Simulation summary

At the GGA-PBE level, filled skutterudite EuOs₄Sb₁₂ shows an E_form of -0.13 eV atom⁻¹.
According to LDA, GaSb (-0.8% uniaxial strain along [001]) has a density of 5.742 g cm⁻³, an average nearest-neighbor distance of 2.620 Å, a shortest Ga nearest-neighbour distance of 2.620 Å, a longest center-to-vertex distance in the Ga coordination polyhedron of 2.620 Å and an average strain perpendicular to the loading direction of 0.261 %. When unstrained GaSb (F-43m) is measured, the density is 5.619 g/cm³ (single crystal, 293 K).